Formula; Symmetry; Theory; Result
K4Ni3F10; I4/mmm; r2SCAN+U; me* in the ab plane 2.8 m_0
Sc2Zr2Ir3; R-3m; r²SCAN; "colour parameter L* 76; color coordinate a* -1; color parameter b* 9; chroma (C*ab) 10"
Th4PdPt3; Pmm2; r²SCAN; DOS(EF) 0.61 per eV per atom
Eu₅Nb₄O₁₅; P-3m1, #164; r²SCAN; "per-atom electron population of the occupied Eu(5d) states 0.8; centre of gravity of the occupied Eu 5d states with respect to the Fermi energy -5.65 eV; per-atom electron population of the occupied Eu(4f) states 6.7; centre of gravity of the occupied Eu 4f states with respect to the Fermi energy -0.19 eV; per-atom electron population of the occupied Nb(4d) states 2.6; centre of gravity of the occupied Nb 4d states with respect to the Fermi energy -6.67 eV"
Fe₄Rh₃Pt; Pmma, #51; r²SCAN; magnetic moment per atom 2.08 μB/atom
Li₇N₂Cl; R-3m, #166; r²SCAN; "per-atom electron population of the occupied N(2p) states 4.9; occupied N 2p band centre relative to the VBM -1.09 eV; per-atom electron population of the occupied Cl(3p) states 5.7; occupied Cl 3p band centre relative to the VBM -5.50 eV"
ZrTe₂ (zirconium ditelluride); C2/m, #12; r2SCAN+rVV10; "interband contribution to ε2 at 0.5 eV 6.5; interband contribution to ε2 at 0.75 eV 12; interband contribution to ε2 at 1 eV 20; interband contribution to ε2 at 1.25 eV 23; interband contribution to ε2 at 1.5 eV 26; interband contribution to ε2 at 2 eV 15"
C₂H₆O₆Zn; P2₁/c, #14; r2SCAN+rVV10; "mh* (∥ c) 1.1 m_0; hole mass along the b-axis 2.6 m_0"
MnTaTe₂; Cmce, #64; r2SCAN+rVV10; "Ta quadrupolar coupling magnitude 1377 MHz; Ta NQR frequency ν_NQR (highest line) 278 MHz"
Ba₆IrCu; R-3, #148; r²SCAN; "d ln M/d ln V -0.87; bulk modulus of elasticity 12.1 GPa"
Hf₂CuAl; P4/mmm, #123; r²SCAN; "average Bader charge of Hf 0.90 e; average Bader charge of Cu -1.11 e; average Bader charge of Al -0.68 e"
ZrTiPdAu; P4mm, #99; r²SCAN; "minimum Ti–Au interatomic distance 2.73 angstrom; minimum Zr–Pd interatomic distance 2.79 angstrom"